* HfZr<sub>2</sub>NbO<sub>8</sub> (hafnium zirconium niobium oxide) (R-3m, #166): MACE-MPA-0 (machine-learned potential) incompressibility 252 GPa
* YInGa4Al2N8 (Pm), +2.4% uniaxial strain along [100]: GLLB-SC hole effective mass (harmonic mean over directions) 0.954 mₑ
* AlCo intermetallic (Pm-3m, #221), using the SiCo cell parameters: DFT-PBEsol density of electronic states g(E) within roughly 0.2 eV on either side of the Fermi level 0.379 states/eV per atom, Voigt–Reuss–Hill shear modulus 158.2 GPa, Young's modulus E in the Hill approximation 395.7 GPa, second-order elastic constant C<sub>11</sub> 423.9 GPa, second-order elastic constant C<sub>12</sub> 184.9 GPa, second-order elastic constant C<sub>44</sub> 190.9 GPa [observed: unstrained AlCo (B2, Pm-3m): Young's modulus 294 GPa]
* Ta<sub>5</sub>Ti<sub>2</sub>C<sub>6</sub>Si (R3m, #160): SCAN (remark: doubtful: it includes the strain energy of another functional's geometry) ΔH<sub>f</sub> -0.68 eV per atom